First-principles data

Calculations on the c-ZrO2(211) surface (terminated by O (out of ZrO2) over ZrO (out of ZrO2) and ZrO2, from the bulk band edges) with HSE06 yield an ionization potential of 8.67 eV.
Calculations on O vacancy in Ta2W2O11 [R-3m] (site 18h at 0.16 0.84 0.08, in the growth that favours it most) with r²SCAN+rVV10 with HSE06 band edges (remark: further charges may be stable) yield a formation energy with Fermi level at valence band top (charge +2) of -3.44 eV, a formation energy with Fermi level at valence band top (charge +1) of -0.19 eV and a formation energy with Fermi level at valence band top (charge 0) of 3.01 eV.
With r²SCAN+rVV10, we obtain for the (210) surface of Rb3BiSe3 [P213] (ending in Bi over Rb, from the bulk band edges) an electron affinity of 1.88 eV.
With r²SCAN+rVV10 with HSE06 band edges, we obtain for a missing O atom (VO) in anti-Ruddlesden-Popper Ba4Sb2O [I4/mmm] (remark: further charges may be stable; The perfect crystal gains by a distortion that a defect or a carrier set off in another calculation, so it is probably unstable at 0 K, and these numbers are for the undistorted form) a transition level above valence band (+2/+1) of 0.20 eV and a transition level below conduction band (+2/+1) of 0.96 eV.
With PBE0, we obtain for a Si–Hf defect pair (SiLa–HfLa) in hexagonal La2O3 (remark: the host may rearrange around Hf_La–Si_La(+4)) a transition level above valence band (+4/+2) of 0.83 eV.
Calculations on Cu-site Zn (ZnCu) in Cu2MgSnTe4 [I-42m] with r²SCAN+rVV10 with HSE06 band edges yield a transition level above valence band (+1/0) of 0.90 eV and a transition level below conduction band (+1/0) of 0.03 eV.
With HSE06, we obtain for interstitial O in Mg3Nb2O8 [Cmce] (remark: further charges may be stable) a transition level above valence band (+2/+1) of 0.76 eV, a transition level below conduction band (+2/+1) of 5.35 eV, a transition level above valence band (+1/0) of 2.29 eV, a transition level below conduction band (+1/0) of 3.82 eV, a transition level above valence band (0/-2) of 3.14 eV and a transition level below conduction band (0/-2) of 2.97 eV.
Calculations on the B2 LiHg(110) surface (terminated by LiHg over LiHg) with r2SCAN yield a tensile surface stress averaged over directions of 0.2 N/m.